- PdNb2 (I4/mcm, no. 140): HSE06 hybrid DFT (remark: doubtful: it includes the strain energy of another functional's geometry) enthalpy of formation -0.12 eV atom⁻¹
- ZnSrSi2N4 (I-4, no. 82): DFT (PBEsol) enthalpy of formation -0.97 eV atom⁻¹
- β-magnesium silver antimonide: DFT (PBEsol) enthalpy of formation -0.23 eV atom⁻¹
- Ga2Rb2Br5Cl (P1, no. 1): PET-OMat-S (machine-learned potential) enthalpy of formation -1.42 eV atom⁻¹
- Ga5P3As2 (Imm2, no. 44): PET-OMAD-S (machine-learned potential) enthalpy of formation -0.36 eV atom⁻¹
- Al2Li2SeS3 (C2, no. 5): r2SCAN+D4 (remark: doubtful: it includes the strain energy of another functional's geometry) enthalpy of formation -1.46 eV atom⁻¹
- SnHgSeTe (P63mc): r2SCAN+rVV10 enthalpy of formation -0.15 eV atom⁻¹
- Ga5InP6 (P3m1, no. 156): DFT-LDA (remark: doubtful: it includes the strain energy of another functional's geometry) enthalpy of formation -0.35 eV atom⁻¹
- CaBaTe2 (P4/mmm, no. 123): PET-OMat-S (machine-learned potential) enthalpy of formation -1.64 eV atom⁻¹
- CaYAgZn (F-43m): r2SCAN+rVV10 enthalpy of formation -0.29 eV atom⁻¹
- HfZrAg2 (P4mm): rev-vdW-DF2 enthalpy of formation -0.13 eV atom⁻¹
- GaAlIn2TeSe3 (Cm, no. 8): PET-MAD-S 1.6 (machine-learned potential) enthalpy of formation -0.61 eV atom⁻¹
- InWO4 (Cmmm, no. 65): HSE06 hybrid DFT enthalpy of formation -1.77 eV atom⁻¹
- ZnGeO3 (Pmma): rVV10 enthalpy of formation -1.62 eV atom⁻¹
- Ga2InSc6S3 (C2/m, no. 12): DFT (PBEsol) enthalpy of formation -1.27 eV atom⁻¹
- CuAl3As2Te2 (P-4m2): BEEF-vdW enthalpy of formation -0.39 eV atom⁻¹
- BiSnIn2Ag (P3m1, no. 156): OFR2 enthalpy of formation 0.06 eV atom⁻¹
- SnCoFeCr (F-43m, no. 216): DFT (PBEsol) enthalpy of formation 0.11 eV atom⁻¹
- TiAsPO6F2 (P3m1, no. 156): SevenNet-l3i5+D3(BJ) (machine-learned potential) enthalpy of formation -2.22 eV atom⁻¹
- Ge3Si2C (P3m1, no. 156): r2SCAN meta-GGA enthalpy of formation 0.34 eV atom⁻¹
- Zr2N2O (C2/m): MS0 (remark: doubtful: it includes the strain energy of another functional's geometry) enthalpy of formation -2.24 eV atom⁻¹
- KCsTeBr4I2 (I-4m2, no. 119): HSE06 hybrid DFT enthalpy of formation -1.08 eV atom⁻¹
- Pd2Ca2Si (Immm, no. 71): PET-OMAD-S (machine-learned potential) enthalpy of formation -0.78 eV atom⁻¹
- SrOs2O6 (P-31m): SOGGA11 enthalpy of formation -1.14 eV atom⁻¹